We ran AM05 on vanadium diphosphide (space group P6/mmm, no. 191) and found that its density of states within about 0.2 eV of the Fermi level is 0.835 states/eV per atom and its mean Fermi velocity is 4.764 10⁵ m/s.
When CrMn2Ni (space group Fm-3m, no. 225) (+1.2% (001) biaxial strain) is calculated with PBEsol (remark: doubtful), the density of states within about 0.2 eV of the Fermi level is 1.109 states/eV per atom, the mean Fermi velocity is 2.012 10⁵ m/s, the spin polarisation near the Fermi level is -55.07 %, the largest spin moment on one atom is 2.429 μB, the energy relative to the unstrained cell is 1.191 meV/atom and the mean in-plane stress, positive in tension is 1.597 GPa.
We ran LDA on Au2Cu2SnSb (space group I4mm, no. 107) (+2% (001) biaxial strain) and found that its density of states within about 0.2 eV of the Fermi level is 0.296 states/eV per atom.
When In2Al2N3Sb (space group Pm, no. 6) (+3% (100) biaxial strain) is calculated with LDA, the density of states within about 0.2 eV of the Fermi level is 0.148 states/eV per atom, the energy relative to the unstrained cell is 16.93 meV/atom and the mean in-plane stress, positive in tension is 5.404 GPa.
When CaYPt2 (space group P4/mmm, no. 123) (ε_[001] = -1.5%, uniaxial) is calculated with r²SCAN, the density of states within about 0.2 eV of the Fermi level is 0.403 states/eV per atom, the mean Fermi velocity is 7.456 10⁵ m/s, the energy relative to the unstrained cell is 1.206 meV/atom and the uniaxial stress, positive in tension is -1.381 GPa.
When SnWMoTe6 (space group Cm, no. 8) is calculated with rVV10, the density of states within about 0.2 eV of the Fermi level is 0.378 states/eV per atom.
We ran HSE06 on TiP-type zirconium monoarsenide (space group P63/mmc, no. 194) (external pressure of 2.5 GPa) and found that its density of states within about 0.2 eV of the Fermi level is 0.237 states/eV per atom.
We ran MS-PBEl on Fe5Ga (space group Cmmm, no. 65) (+1.6% (001) biaxial strain) and found that its density of states within about 0.2 eV of the Fermi level is 0.568 states/eV per atom, its spin polarisation near the Fermi level is -17.31 % and its largest spin moment on one atom is 2.596 μB.
We ran r2SCAN-L on HfInSeS (space group R3m, no. 160) and found that its density of states within about 0.2 eV of the Fermi level is 0.438 states/eV per atom and its mean Fermi velocity is 5.028 10⁵ m/s.
We ran r2SCAN-L on MgSnCu3Ag (space group R3m, no. 160) and found that its density of states within about 0.2 eV of the Fermi level is 0.167 states/eV per atom.
When PbPdPt2O6 (space group Cmmm, no. 65) is calculated with optB88-vdW, the density of states within about 0.2 eV of the Fermi level is 0.450 states/eV per atom.
When LaY2Sn (space group P4/mmm, no. 123) is calculated with PBEsol, the density of states within about 0.2 eV of the Fermi level is 1.198 states/eV per atom, the Drude plasma energy (mean over directions) is 3.799 eV, the Drude plasma energy (in the basal plane) is 4.265 eV, the Drude plasma energy (along c) is 2.629 eV, the resistivity times mean free path, ρλ (mean over directions) is 13.38 10⁻¹⁶ Ω m² and the resistivity times mean free path, ρλ (in the basal plane) is 11.17 10⁻¹⁶ Ω m².
When 1T-niobium ditelluride (external pressure of 1 GPa) is calculated with rVV10, the density of states within about 0.2 eV of the Fermi level is 0.713 states/eV per atom and the mean Fermi velocity is 4.146 10⁵ m/s.
We ran LDA on CaAuCuGe2 (space group I-4m2) and found that its density of states within about 0.2 eV of the Fermi level is 0.302 states/eV per atom.
We ran optB88-vdW on Pd2Zn3 (space group P-3m1, no. 164) and found that its density of states within about 0.2 eV of the Fermi level is 0.366 states/eV per atom.
When YNi2GeP (space group I4mm, no. 107) is calculated with PBEsol, the density of states within about 0.2 eV of the Fermi level is 0.445 states/eV per atom, the shear modulus (Hill average) is 75.48 GPa, the Young's modulus (Hill average) is 193.3 GPa, the elastic constant C11 is 247.8 GPa, the elastic constant C12 is 68.75 GPa and the elastic constant C13 is 114.3 GPa.
We ran r²SCAN on IrPt2Al2 (space group P-3m1, no. 164) and found that its density of states within about 0.2 eV of the Fermi level is 0.231 states/eV per atom.
When Ni2Si (space group P-62m) is calculated with r2SCAN+rVV10, the density of states within about 0.2 eV of the Fermi level is 0.370 states/eV per atom.
We ran r2SCAN+rVV10 on SrCaRh2Zn (space group Imm2, no. 44) and found that its density of states within about 0.2 eV of the Fermi level is 0.455 states/eV per atom.
When TiWS2Se2 (space group P-3m1, no. 164) (external pressure of 6 GPa) is calculated with HSE06+D3(BJ), the density of states within about 0.2 eV of the Fermi level is 0.242 states/eV per atom.
We ran HSE06 on CaPtCu2 (space group R3m) (on the lattice of CaNiCu2) and found that its density of states within about 0.2 eV of the Fermi level is 0.310 states/eV per atom and its mean Fermi velocity is 7.394 10⁵ m/s.
We ran LAK on LaYCdZn (space group P4mm, no. 99) and found that its density of states within about 0.2 eV of the Fermi level is 1.020 states/eV per atom and its mean Fermi velocity is 2.240 10⁵ m/s.
When HfAuAl (space group P-6m2) is calculated with LDA, the density of states within about 0.2 eV of the Fermi level is 0.526 states/eV per atom and the mean Fermi velocity is 4.784 10⁵ m/s.
We ran LDA on CdHg2Mn2O5 (space group R3m, no. 160) (with the lattice vectors of CdHg2Zn2O5) and found that its density of states within about 0.2 eV of the Fermi level is 0.241 states/eV per atom, its spin polarisation near the Fermi level is 59.08 % and its largest spin moment on one atom is 3.765 μB.
We ran WC on ZrTiAg (space group I4mm) and found that its density of states within about 0.2 eV of the Fermi level is 0.742 states/eV per atom and its mean Fermi velocity is 3.128 10⁵ m/s.
When Hf2ZrCuN (space group P4/mmm) (on the lattice of Hf2ZrAgN) is calculated with HSE06, the density of states within about 0.2 eV of the Fermi level is 0.330 states/eV per atom.
When HfZr2TiN4 (space group P-6m2, no. 187) is calculated with HSE06, the density of states within about 0.2 eV of the Fermi level is 0.254 states/eV per atom.
When TiMo7 (space group P4/mmm) (-3% biaxial strain in the (001) plane) is calculated with HISS (remark: doubtful: the k-mesh, or the interpolation on it, may be too coarse), the density of states within about 0.2 eV of the Fermi level is 0.455 states/eV per atom.
We ran PBEsol on MoN (space group P63/mmc) (-0.75% uniaxial strain along [0001]) and found that its density of states within about 0.2 eV of the Fermi level is 0.375 states/eV per atom, its energy relative to the unstrained cell is 1.312 meV/atom and its uniaxial stress, positive in tension is -5.512 GPa.
When SnGe3Pb6 (space group I-4m2, no. 119) is calculated with HISS, the density of states within about 0.2 eV of the Fermi level is 0.158 states/eV per atom.
We ran SCAN on V3Mo2 (space group R-3m, no. 166) (external pressure of 12 GPa) and found that its density of states within about 0.2 eV of the Fermi level is 0.751 states/eV per atom.
When IrRhZnGa (space group F-43m, no. 216) (+3% (110) biaxial strain) is calculated with optB86b-vdW, the density of states within about 0.2 eV of the Fermi level is 0.272 states/eV per atom, the mean Fermi velocity is 8.322 10⁵ m/s, the energy relative to the unstrained cell is 24.26 meV/atom and the mean in-plane stress, positive in tension is 9.047 GPa.